DFT results

LAK on r2SCAN geometries gives a metal with a share of the trapped electrons at an O vacancy holding one H (charge -1; with two electrons trapped on metals) in a-InGaZnO<sub>4</sub> at a low density of 4.75 g/cm³ (remark: such values missed their lab check, which had only other elements; a learned potential made the glass; some sites may ionize in a larger cell; some sites aren't minima in HSE06; some sites include a lasting rearrangement of the glass; most sites are probably less stable than at charge +1) a size of the quadrupole coupling C_Q of ¹¹⁵In (mean over 26 sites where that is In) of 286 MHz, a size of the quadrupole coupling C_Q of ¹¹⁵In (lowest of 26 sites where that is In) of 110 MHz, a size of the quadrupole coupling C_Q of ¹¹⁵In (highest of 26 sites where that is In) of 437 MHz, a scatter (1σ) of the size of the quadrupole coupling C_Q of ¹¹⁵In (over 26 sites where that is In) of 92 MHz, a size of the quadrupole coupling C_Q of ¹¹⁵In (mean over the 5 sites where it's bonded to 2 O) of 354 MHz and a size of the quadrupole coupling C_Q of ¹¹⁵In (mean over the 9 sites where it's bonded to 3 O) of 322 MHz.